Calculated properties

Formula; System; Method; Remark; Result
V_O near the a-ZrO2/a-Al2O3 interface; distance to interface 2 = 0.3 Å, in a-Al2O3, nearest neighbors 1 × Al, 2 × Zr; DFT-HSE06; "one site in one model; this method missed its lab check"; isotropic Zr-91 hyperfine coupling of the atom with the most spin (charge state +1) -64.6 MHz
O vacancy with added 2 H near the interface of orthorhombic Hf0.5Zr0.5O2(100) on amorphous SiO2; in orthorhombic Hf0.5Zr0.5O2, 0.3 Å from interface 1; DFT-HSE06; "one site in one model; the passivant doesn't stay bonded at the defect; this method missed its lab check"; isotropic Zr-91 hyperfine coupling of the atom with the most spin (charge state +3) 23.6 MHz